{"compound": "BeSiCO", "space_group": "I2₁2₁2₁, #24", "method": "PBE+D3", "theoretical energy band gap [eV]": 1.30}
{"compound": "Cs₂Ge₂Cl₃Br₃", "space_group": "P-4m2, #115", "system": "at p = 0.5 GPa", "method": "PBEsol", "theoretical smallest direct gap [eV]": 0.714}
{"compound": "V₄Al₆O₁₅", "space_group": "P1, #1", "method": "PBE+U", "a [Å]": 7.479, "lattice constant b [Å]": 7.663, "length of lattice vector c [Å]": 7.665}
{"compound": "NaLiBa₂Bi₂", "space_group": "P-62m, #189", "method": "HSE06@PBE", "theoretical smallest direct gap [eV]": 1.004}
{"compound": "Au₂CuIn", "space_group": "P4/mmm, #123", "method": "LDA", "remark": "doubtful: it includes the strain energy of another functional's geometry", "heat of formation [eV atom⁻¹]": -0.07}
{"compound": "Cd₄Sn₂SiGeO₁₂", "space_group": "R-3, #148", "method": "MACE-MPA-0 (machine-learned potential)", "average volume per atom [Å³ per atom]": 11.3}
{"compound": "Fe₃CoNi₂", "space_group": "C2/m, #12", "system": "(001) in-plane biaxial strain of +3%", "method": "PBE", "average volume per atom [Å³ per atom]": 11.6}
{"compound": "Sc₂InGaSiO₈", "space_group": "Cm, #8", "method": "RPBE", "theoretical energy band gap [eV]": 3.10}